{"compound": "Mn7H4P6O24", "space_group": "P-1", "method": "r²SCAN+U", "bulk modulus [GPa]": 97}
{"compound": "Mg3Al2Se6", "space_group": "R3", "method": "r2SCAN", "bulk modulus [GPa]": 36}
{"compound": "IrCuBa2O6", "space_group": "I4/m", "method": "r2SCAN", "bulk modulus [GPa]": 123}
{"compound": "NaAlPH", "space_group": "P63mc", "method": "r2SCAN", "bulk modulus [GPa]": 44}
{"compound": "Ti2ZrN", "space_group": "C2/m", "method": "r2SCAN", "bulk modulus [GPa]": 143}
{"compound": "LaNiPt3B", "space_group": "P6/mmm", "method": "r2SCAN", "bulk modulus [GPa]": 184}
{"compound": "MnCoP2", "space_group": "Pmc21", "method": "r2SCAN", "bulk modulus [GPa]": 164}
{"compound": "Sr2RhNbO6", "space_group": "R-3", "method": "r2SCAN", "bulk modulus [GPa]": 184}
{"compound": "SnPt5P", "space_group": "P4/mmm", "method": "r2SCAN", "bulk modulus [GPa]": 220}
{"compound": "LiSr2GaAs2F2", "space_group": "P-4m2", "method": "r2SCAN", "bulk modulus [GPa]": 57}
{"compound": "Nb2Zr2C3", "space_group": "R-3m", "method": "r2SCAN", "bulk modulus [GPa]": 227}
{"compound": "Ti2CaSrO6", "space_group": "Cmcm", "method": "r2SCAN", "bulk modulus [GPa]": 189}
{"compound": "Ga2TeSe2", "space_group": "I41md", "method": "r2SCAN", "bulk modulus [GPa]": 26}
{"compound": "MnScSi2", "space_group": "Pbam", "method": "r2SCAN", "bulk modulus [GPa]": 106}
{"compound": "O1-nickel(IV) oxide", "method": "r²SCAN+U+rVV10", "bulk modulus [GPa]": 85}
{"compound": "RuNiLaSrO6", "space_group": "Pc", "method": "r2SCAN", "bulk modulus [GPa]": 162}
{"compound": "ScNiGa5", "space_group": "P4/mmm", "method": "r2SCAN", "bulk modulus [GPa]": 98}
{"compound": "trimanganese bis(orthophosphate)", "space_group": "P21/c", "method": "r²SCAN+U", "bulk modulus [GPa]": 90}
{"compound": "CuMnVO4", "space_group": "Cmcm", "method": "r²SCAN+U+rVV10", "bulk modulus [GPa]": 127}
{"compound": "Mg3NF3", "space_group": "Pm-3m", "method": "r2SCAN", "bulk modulus [GPa]": 120}
{"compound": "Zn2GeS4", "space_group": "I-42m", "method": "r2SCAN", "bulk modulus [GPa]": 48}
{"compound": "Ni2ZrSrAs2", "space_group": "P63/mmc", "method": "r²SCAN+rVV10", "bulk modulus [GPa]": 108}
{"compound": "GaMgTm", "space_group": "P-62m", "method": "r²SCAN+rVV10", "bulk modulus [GPa]": 69}
{"compound": "strontium thiocyanate", "space_group": "C2/c", "method": "r²SCAN+rVV10", "bulk modulus [GPa]": 30}